First-principles data

Q: What does SevenNet-0 (machine-learned potential) give for Br<sub>O</sub> in modified-fluorite ruthenium oxide (1 in every 16 substituted)?
A: The energy of substitution is 3.88 eV.

Task: estimate the DFT-r2SCAN result for C<sub>N</sub> in HfNZr (#156) (1 in every 9 substituted).
Answer: energy of substitution 1.79 eV

Task: estimate the N12 result for S substituting for O in reidite (ZrSiO4) (I41/a) (1 in 16) (remark: doubtful: it includes the strain energy of another functional's geometry).
Answer: energy of substitution 5.45 eV

Q: What does PET-MAD-S 1.6 (machine-learned potential) give for Bi<sub>Te</sub> (site 1 of 4) in MoTe<sub>4</sub>Ti (#164) (1 in every 24 substituted) (remark: doubtful: it includes the strain energy of another functional's geometry)?
A: The energy of substitution is 1.26 eV.

Task: estimate the rev-vdW-DF2 result for the point defect Ge_Hg in tetragonal SnHgCu2Te4 (#121) (1 of 4 replaced) (remark: doubtful: it includes the strain energy of another functional's geometry).
Answer: energy of substitution 0.61 eV

Q: What does DFT (LDA) give for S<sub>O</sub> (6-fold site) in Ca<sub>2</sub>Ga<sub>2</sub>O<sub>5</sub> (#46) (1 in every 20 substituted) (remark: doubtful: it includes the strain energy of another functional's geometry)?
A: The energy of substitution is 4.44 eV.

Task: estimate the DFT-PBEsol result for In<sub>Ag</sub> (site 1 of 3) in Ag<sub>5</sub>Cu<sub>2</sub> (#166) (1 in every 20 substituted) (remark: doubtful).
Answer: energy of substitution -0.32 eV

Q: What does DFT-r2SCAN give for H<sub>N</sub> in hexagonal tricobalt nitride (1 in every 6 substituted) (remark: doubtful)?
A: The energy of substitution is -0.37 eV.